Calculations on a surface Ir atom (bonded to O and 9 Ir, and to In of the adsorbate; 1.2 Å below the adsorbate-free surface's top heavy atom; one of 3 alike) beside intact adsorbed InCl3 on Ir(111), with a quarter layer of O in fcc hollows (2×2) (coverage 0.98 per nm²) with RPBE ΔSCF on r2SCAN+rVV10 geometries (remark: its lab check passed, but had no case like this; partly dissociated, with a bond stretched by over 18%) yield an Ir 4f7/2 binding energy (referenced to the Fermi level, calibrated to one measured line) of 60.64 eV and a ΔEB(Ir 4f7/2) relative to the substrate line of -0.17 eV.